Crystal & Space group & Method & Result \\
\hline
strontium silver scandium selenide (SrAgScSe$_{3}$) & P2$_{1}$/m, No. 11 & DFT-r2SCAN & hole effective mass along [010] 0.28 mₑ; hole eff. mass (11° from bc-plane normal) 1.4 mₑ; effective hole mass along a direction tilted 11° from the c axis 3.3 mₑ \\
lanthanum chromium tungsten oxide (LaCrWO$_{6}$) & P$\bar{3}$1c, No. 163 & r2SCAN+U & m$_{h}$* (ab plane) 4.8 mₑ; hole mass parallel to the c-axis 4.9 mₑ \\
Pd(O$_{2}$)F$_{2}$ & P$\bar{1}$, No. 2 & r2SCAN+rVV10 & effective mass of holes at an angle of 7° to [01$\bar{1}$] 3.1 mₑ; effective mass of holes at an angle of 19° to [1$\bar{1}$$\bar{1}$] 5.2 mₑ; hole effective mass at 23° from the a axis 18 mₑ \\
strontium calcium silver chloride (SrCaAg$_{2}$Cl$_{6}$) & R3, No. 146 & r2SCAN+rVV10 & m$_{h}$* (ab plane) 2.0 mₑ; hole mass parallel to the c-axis 1.3 mₑ \\